Computed values

r²SCAN run on Am1 Li5 O5 [C2/m, No. 12] finished: magnitude of the Am spin magnetic moment with spin-orbit coupling = 3.67 Bohr magnetons
r²SCAN run on Hf2Ti3As2 [C2/m] finished: nearest-neighbour Ti–As distance = 2.56 Å, nearest-neighbour Hf–As distance = 2.76 Å
r²SCAN run on YRu2B2 [Fddd] finished: N(EF) = 0.26 per eV per atom
r²SCAN run on La2 Mn1 Pt3 Si4 [P4̄m2, No. 115] finished: size of the Mn NMR quadrupolar coupling CQ = 19.8 MHz, highest-frequency Mn NQR line = 5.64 MHz
r2SCAN shifted to the HSE06 gap run on Br2 F4 Ti1 Tl2 [I4/mmm, No. 139] finished: direct absorption edge (α = 1 μm⁻¹) = 3.50 eV, calculated absorption threshold measured from the band-gap energy = 0.23 eV, direct absorption edge (α = 10 μm⁻¹) = 3.87 eV, absorption coefficient at 589 nm from direct transitions = 0.00 per μm, limiting efficiency of a 0.5-micrometre-thick solar cell based on the direct absorption spectrum = 1.3 %
r2SCAN+rVV10 run on As2 Cs2 S6 Sn1 [P3̄m1, No. 164] finished: E_f = -0.77 eV/atom
r2SCAN+rVV10 run on Ce1 Na1 Se4 [P4/nbm, No. 125] finished: energy separation between the spin-up and spin-down valence band maxima = 0.45 eV, onset of opposite-spin states above the bottom of the conduction band = 0.13 eV
r²SCAN run on Ir1 Mg2 Zn6 [P4₂/mnm, No. 136] finished: energy width ΔE of the hyperbolic window = 0.00 eV, absorptive part ε2 of the interband dielectric function averaged from 800 to 2500 nm = 50
r²SCAN run on La2CuAu3Ga4 [P-4m2] finished: reflectance (λ = 450 nm) = 48 %, reflectance (λ = 550 nm) = 56 %, reflectance (λ = 633 nm) = 58 %, reflectance (λ = 650 nm) = 58 %
r²SCAN run on Au1 Nb2 Ta6 [C2/m, No. 12] finished: mean atomic volume = 17.9 A^3/atom
r²SCAN run on Ga4 La1 [I4/mmm, No. 139] finished: mean Bader charge on lanthanum atoms = 1.49 e, mean Bader charge on gallium atoms = -0.37 e
r2SCAN+U run on F5 Li4 Mn1 O1 [C2/m, No. 12] finished: conduction-band effective mass = 1.20 m₀
r2SCAN+U run on Cu4 Mg2 O21 V6 [P1, No. 1] finished: E_f = -2.09 eV/atom
HSE run on Al1 Te4 Y5 [I4/m, No. 87] finished: calculated Eg^SOC = 0.00 eV
r2SCAN+rVV10 run on Al1 P1 S4 [P1̄, No. 2] finished: 3p orbital population per Al atom (occupied states) = 1.7, 3p orbital population per P atom (occupied states) = 2.8, 3p orbital population per S atom (occupied states) = 4.5, band center ε_3p − E_VBM of occupied S states = -2.59 eV
r²SCAN run on MgCrTeO6 [P-31c] finished: B/G = 1.70, longitudinal sound velocity vL = 7.81 km s⁻¹, shear-wave speed cs = 4.49 km s⁻¹, average elastic wave velocity vm = 4.98 km s⁻¹, Debye characteristic temperature = 684 K, κL,min = 2.0 W/m-K
r²SCAN run on CsLiLa2O4 [Cmcm] finished: nearest-neighbour Li–O distance = 1.97 Å, nearest-neighbour La–O distance = 2.35 Å, nearest-neighbour Cs–O distance = 3.24 Å
r2SCAN+rVV10 run on In2GaTe4 [I-42m] finished: imaginary dielectric function ε2 (interband only) at 3 eV = 13, imaginary dielectric function ε2 (interband only) at 5 eV = 11
r2SCAN+rVV10 run on C₈H₆O₅Zn [Pca2₁, No. 29] finished: 3d orbital population per Zn atom (occupied states) = 9.9, band center ε_3d − E_VBM of occupied Zn states = -4.08 eV, 1s orbital population per H atom (occupied states) = 0.6, band center ε_1s − E_VBM of occupied H states = -5.57 eV, 2p orbital population per C atom (occupied states) = 2.6, band center ε_2p − E_VBM of occupied C states = -4.31 eV
HSE run on orthorhombic Sm₂TiO₅ (remark: 4f levels left out) finished: calculated energy gap = 5.19 eV; vs lab value: Sm2TiO5 (Pnma): optical gap = 4.7 eV (film, 298 K, oxidised Sm/TiO2 bilayer on quartz, Tauc plot)
r²SCAN run on Mg1 Ru2 Zr3 [P4/mmm, No. 123] finished: EFG tensor eigenvalue Vzz for Mg = 1.69 ×10²¹ V/m², η of the EFG at Mg = 0.00, size of the Mg NMR quadrupolar coupling CQ = 8.11 MHz, highest-frequency Mg NQR line = 2.43 MHz, EFG tensor eigenvalue Vzz for Ru = -2.64 ×10²¹ V/m², η of the EFG at Ru = 0.00
r²SCAN run on As2 Pt1 Sr1 [Cmcm, No. 63] finished: imaginary dielectric function ε2 (interband only) at 3 eV = 8.7, imaginary dielectric function ε2 (interband only) at 5 eV = 8.5
r²SCAN run on Nb1 Ni1 Si2 [P4/nmm, No. 129] finished: N(EF) = 0.34 per eV per atom
r2SCAN+rVV10 run on Ag1 Te8 V4 [R3̄m, No. 166] finished: calculated Eg^SOC = 0.00 eV